Computed values

* Cd2Pb4Se5Te in P-3m1, #164, +0.75% (0001) biaxial strain: PET-MAD-S 1.6 (machine-learned potential) lowest q = 0 optical phonon frequency ν_opt (minus sign if imaginary) 23.24 cm-1
* AgNi4Sc in F-43m, #216: GGA-PBEsol lowest q = 0 optical phonon frequency ν_opt (minus sign if imaginary) 135.8 cm-1
* CuAuSrSi2 in I-4m2, #119, ε_[001] = -1.6%, uniaxial: GGA-PBEsol lowest q = 0 optical phonon frequency ν_opt (minus sign if imaginary) 68.19 cm-1
* Sn4SiGe5 in Cm, #8: PET-OMat-S (machine-learned potential) lowest q = 0 optical phonon frequency ν_opt (minus sign if imaginary) 47.72 cm-1
* Zn2MgS2Se in I-4m2, #119: GGA-PBEsol lowest q = 0 optical phonon frequency ν_opt (minus sign if imaginary) 66.82 cm-1, direction-averaged lattice contribution to the thermal conductivity at 300 K 12.25 W/(m K), phonon thermal conductivity κ_ph in the plane normal to c at 300 K 13.62 W/(m K), directionally averaged lattice thermal conductivity at 300 K without isotope scattering 12.64 W/(m K)
* Cu7Rh in Fm-3m, #225: r²SCAN lowest q = 0 optical phonon frequency ν_opt (minus sign if imaginary) 106.6 cm-1
* GaSbTe3 in P21/m: GGA-PBEsol lowest q = 0 optical phonon frequency ν_opt (minus sign if imaginary) 17.40 cm-1
* B3N2P in Imm2, #44, +2.4% (100) biaxial strain: GFN1-xTB (tight binding) lowest q = 0 optical phonon frequency ν_opt (minus sign if imaginary) 350.0 cm-1
* silicon dioxide in Ibam, #72: GGA-PBEsol lowest q = 0 optical phonon frequency ν_opt (minus sign if imaginary) -41.18 cm-1, mean electronic dielectric constant ε_∞ 2.423, orientationally averaged refractive index in the long-wavelength limit 1.556 [experiment: SiO2 (amorphous): electronic permittivity = 2.13 (293 K, square of refractive index); SiO2 (phase not stated): refractive index = 1.54 (powder, filler pigment)]
* GaAgMg2Te4 in I-42m, #121, ε_[001] = +1.5%, uniaxial: GGA-PBEsol lowest q = 0 optical phonon frequency ν_opt (minus sign if imaginary) 37.35 cm-1
* zinc(II) oxide in P6_3mc, #186, +1% (11-20) biaxial strain: HSE lowest q = 0 optical phonon frequency ν_opt (minus sign if imaginary) 32.10 cm-1
* Sn3Ni2Cu4Sb3 in R32, #155, +2% (11-20) biaxial strain: PET-OMat-S (machine-learned potential) lowest q = 0 optical phonon frequency ν_opt (minus sign if imaginary) 64.03 cm-1